Simulation summary

At the vdW-DF2 level, WCl5 adsorbed on the clean NiAl(110) surface (molecular adsorption, coverage 1.08 nm⁻²) shows a shortest bond from adsorbate W to surface Ni of 2.52 Å.